Relaxed structures from a DFT study of Sr on La's site next to Sr on La's site in LaAlO3 (R-3c)

They can include metastable forms and reference structures, such as a clean host or a free molecule. Learned potentials proposed many of the starting structures, and made any amorphous part.

A periodic cell (Al32La30O96Sr2, charge -2), relaxed in r2SCAN:
160
Lattice="0 0 -13.1111 0 -12.3986 4.3704 -10.7375 6.1993 4.3704" pbc="T T T"
O -1.254 -7.119 -9.823
O -0.152 -4.659 -9.819
O -3.94 -2.458 -9.828
O -1.259 -2.197 -9.85
O -2.841 0 -9.829
O -6.624 2.186 -9.826
Al -0.002 -3.1 -8.74
Al -8.053 1.548 -8.738
O -2.526 -6.193 -7.655
O -1.427 -3.732 -7.651
O -5.214 -1.54 -7.661
O -4.116 0.922 -7.652
O -1.432 -8.657 -7.631
La 0 -6.196 -7.647
O -4.1 -4 -7.631
O -6.762 -3.73 -7.615
La -2.68 -1.547 -7.64
O -6.799 0.642 -7.636
O -1.432 0.642 -7.644
O -7.899 3.101 -7.649
La -5.372 3.101 -7.647
O -9.484 5.29 -7.628
Al -5.368 -9.294 -6.555
Al 0 -9.298 -6.555
Al -2.681 -4.647 -6.552
Al -5.373 -0.002 -6.557
Al -8.054 4.649 -6.555
O -1.257 -10.213 -5.457
O -3.941 -9.933 -5.468
O -5.527 -7.753 -5.457
La -2.682 -7.75 -5.462
O -0.155 -7.75 -5.46
O -3.938 -5.571 -5.458
O -6.622 -5.291 -5.465
O -1.256 -5.291 -5.473
La -5.374 -3.102 -5.47
O -6.627 -0.917 -5.459
O -1.292 -0.92 -5.495
O -9.309 -0.644 -5.476
O -3.954 -0.65 -5.478
La -8.054 1.547 -5.463
O -5.528 1.543 -5.454
O -9.308 3.728 -5.458
O -9.295 -5.547 -5.419
O -8.191 -3.104 -5.437
O -2.84 -3.109 -5.448
La -2.66 1.536 -5.447
Al -2.683 -10.846 -4.367
Al -5.371 -6.202 -4.372
Al -0.001 -6.197 -4.372
Al -8.052 -1.549 -4.37
Al -2.678 -1.541 -4.366
Al -5.371 3.101 -4.369
O -2.527 -9.295 -3.283
O -4.114 -7.115 -3.271
O -6.797 -6.835 -3.282
O -1.431 -6.835 -3.283
La -8.058 -4.651 -3.285
O -10.59 -4.645 -3.275
O -5.213 -4.649 -3.281
La -2.68 -4.645 -3.277
O -6.795 -2.452 -3.26
O -1.434 -2.469 -3.266
O -9.483 -2.178 -3.281
O -4.114 -2.191 -3.281
O -7.902 0.01 -3.29
La -5.354 -0.001 -3.277
O -2.591 0.004 -3.284
O -9.483 2.194 -3.263
O -4.12 2.199 -3.261
O -6.8 2.47 -3.286
O -10.6 4.654 -3.302
Al -2.686 -7.754 -2.184
Al -5.367 -3.1 -2.182
Al -2.676 1.54 -2.189
Al -8.051 1.551 -2.187
O -0.164 -10.829 -1.12
O -3.945 -8.671 -1.09
O -6.622 -8.391 -1.108
O -1.272 -8.387 -1.095
La -10.734 -6.197 -1.084
O -8.202 -6.203 -1.094
La -5.376 -6.197 -1.084
O -2.843 -6.203 -1.09
O -6.624 -4.015 -1.091
O -1.26 -4.02 -1.089
O -9.308 -3.74 -1.111
O -3.939 -3.738 -1.104
La -8.052 -1.553 -1.085
O -5.522 -1.555 -1.084
O -0.147 -1.577 -1.054
La -2.666 -1.539 -1.107
O -9.31 0.634 -1.092
O -3.947 0.636 -1.08
O -6.622 0.901 -1.107
La -10.725 3.138 -1.076
O -8.184 3.081 -1.085
Al -8.053 -4.649 0.011
Al -2.685 -4.647 -0.002
Al -5.369 -0.003 0.003
Al -0.001 0 -0.01
O -9.496 -5.302 1.05
O -1.44 -9.92 1.088
La -2.682 -7.752 1.093
La -8.062 -7.723 1.118
O -5.214 -7.744 1.086
O -6.774 -5.561 1.072
O -1.432 -5.55 1.108
O -4.107 -5.285 1.082
La -10.718 -3.114 1.118
O -7.907 -3.072 1.055
La -5.388 -3.111 1.109
O -2.532 -3.094 1.085
La -0.003 -3.097 1.086
O -9.478 -0.896 1.092
O -4.115 -0.911 1.105
O -6.794 -0.63 1.091
O -1.43 -0.634 1.093
O -10.595 1.545 1.091
La -8.063 1.566 1.093
O -5.211 1.554 1.091
O -6.783 3.738 1.097
O -9.447 3.952 1.095
Al -10.727 -6.196 2.201
Al -5.378 -6.189 2.19
Al -0.003 -6.2 2.188
Al -8.058 -1.558 2.188
Al -2.687 -1.55 2.183
Al -10.734 3.108 2.184
O -9.326 -6.918 3.233
O -1.28 -11.487 3.3
La -5.372 -9.296 3.279
O -2.84 -9.304 3.286
O -6.615 -7.128 3.284
O -3.935 -6.848 3.262
Sr -8.072 -4.659 3.293
O -5.463 -4.653 3.285
La -2.7 -4.648 3.279
O -9.345 -2.402 3.276
O -6.62 -2.18 3.268
La -10.728 -0.016 3.279
O -8.197 0.005 3.28
La -5.374 -0.004 3.279
O -9.314 2.446 3.279
Al -2.683 -7.75 4.37
Al -8.068 -7.735 4.372
Al -10.723 -3.113 4.371
Al -5.376 -3.108 4.367
Sr -10.72 -6.19 5.449
La -5.394 -6.186 5.448
La -8.067 -1.588 5.447
La -2.678 -10.85 5.456
O -4.109 -8.377 5.462
O -7.89 -6.219 5.492
O -9.466 -3.931 5.51
O -10.607 -1.531 5.457
O -9.482 0.916 5.464
Al -8.065 -4.652 6.541
La -8.073 -7.735 7.624
La -10.729 -3.125 7.624
